According to PET-OMAD-S (machine-learned potential), CuPt-ordered InGaSb2 in R3m, no. 160 has a volume of 31.6 Å³ per atom.
At the r2SCAN+rVV10 level, CaMgGe in Pnma shows a volume of 22.9 Å³ per atom.
At the DFT-LDA level, Zr6NiSi5 in P-1 (far pair) shows a density of states within about 0.4 eV of the Fermi level of 0.572 states/eV per atom.
According to HSE06 hybrid DFT, the Pt_Au defect (site 3 of 4) in Pd3Au7 in C2/m, no. 12 (14.3% Pt substitution) has a density of states within about 0.4 eV of the Fermi level of 0.321 states/eV per atom.
According to r2SCAN+rVV10, a HfNiGe2(100) slab in Pmn21, no. 31 (5.8 Å thick layer) has a density of states within about 0.2 eV of the Fermi level of 0.466 states/eV per atom.
At the r2SCAN-L level, the As_In^0 defect (site 2 of 3) in In3AlN3As in P3m1, no. 156 (cell size N_atoms = 32) shows a density of states within about 0.4 eV of the Fermi level of 0.086 states/eV per atom.
According to r2SCAN meta-GGA, Mn3CoFe6Ni6 in I4mm, no. 107 has a volume of 11.7 Å³ per atom.
According to DFT (PBEsol), a SrPtIn4(110) slab in Cmcm, no. 63 (13.2 Å thick layer) has a work function of 3.57 eV.
At the r2SCAN+D3(BJ)-ATM level, Sn2Ag3AuIn2Bi2 in P3m1, no. 156 (remark: doubtful: the cell and its end members may not have kept one structure) shows an energy of mixing from SnAu2InBi and SnAg2InBi in the P3m1 structure of 90.00 meV/atom.
According to PBEsol+DMFT, MnCo2Sn in Fm-3m, no. 225 has a largest lasting moment of a d shell in the paramagnet of 3.515 μB and a largest instantaneous moment of a d shell of 3.671 μB.
At the HSE06 hybrid DFT level, Ga2Al2As3Sb in Cm shows a theoretical band gap of 0.69 eV.
At the r2SCAN-L level, the V_O^0 defect in Li3SrNb4O12 in Im-3, no. 204 (cell size N_atoms = 40) shows a density of states within about 0.4 eV of the Fermi level of 0.209 states/eV per atom.